TiN(111), with a full layer of O in the places of the next N, and H on one O in three, surface Ti atom (bonded to 3 O, and to O and 2 Cl of the adsorbate; 1.1 Å above the adsorbate-free surface's top heavy atom) beside intact adsorbed MoOCl4, coverage 1.08 per nm²
functional: PBEsol ΔSCF on r2SCAN+rVV10 geometries
remark: its lab check passed, but had no case like this; an idealized termination; a bond of the surface opens
core-level Ti 2p3/2 binding-energy shift (relative to the substrate's own line): 0.28 eV

bare C54-TiSi2(001), surface Ti atom (bonded to 8 Si, and to Cl and Al of the adsorbate; 0.1 Å above the adsorbate-free surface's top heavy atom) beside intact adsorbed AlCl3, coverage 0.64 per nm²
functional: RPBE ΔSCF on r2SCAN+rVV10 geometries
remark: its lab check passed, but had no case like this; the thin slab distorts; the surface is metastable, as it has a lower form; at best metastable, as a reacted form is lower; a bond of the surface opens
core-level Ti 2p3/2 binding-energy shift (relative to the substrate's own line): 0.77 eV